Simulation summary

Calculations on the dissociation of cyclo[CH2CH2CHCHCH]* into CpH* and H* on the Ru(10-15) surface with optB88-vdW//rev-vdW-DF2 (remark: the same calculation in rev-vdW-DF2 missed its lab check) yield a barrier height from the adsorbed reactant to the transition state of 0.26 eV.
With r2SCAN+rVV10//rev-vdW-DF2, we obtain for the reaction SiBr3* → SiBr2* + Br* on Mo(321) (remark: the same calculation in rev-vdW-DF2 missed its lab check; a reactant or product has no intact minimum; further bonds break past the saddle) a barrier height from the adsorbed reactant to the transition state of 0.12 eV.